With TASK on r2SCAN geometries, we obtain for heavily Pb-doped 4H-SiC (P6_3mc) with 6.25% substitution on the C sublattice (3.0×10²¹ cm⁻³) (ordered array of neutral impurities on hexagonal (h) sites, 4 nearest-neighbor Si, pure host's r2SCAN lattice, local symmetry 3m, spin-orbit coupling neglected) (remark: not checked against measurements; the structure may be peculiar to so small a cell; another form is close in energy, and other methods may prefer it; the doped cell is a semimetal; the conduction band edge is ill-defined) a doping-induced shift of the fourth-lowest level in the CB-edge splitting of 0.618 eV and a spectral weight of the fourth-lowest split conduction-band-edge level of 26 %.